Calculated properties

## TiAl7 (space group P4/mmm), (112) surface
r²SCAN results
surface energy: 1.01 J/m²

## (0 0 1) monoclinic Cu₂CdSiSeS₃ surface (space group Cm)
r²SCAN+rVV10 results
remark: may be polar
surface energy: 1.16 J/m²

## Y2Zr3Rh2 (space group C2/c), (510) surface
r²SCAN results
remark: perhaps lowered by a distortion
surface energy: 1.45 J/m²

## (2 1 0) tetragonal RbCuGeS₃ surface (space group P4cc)
r²SCAN results
surface energy: 0.25 J/m²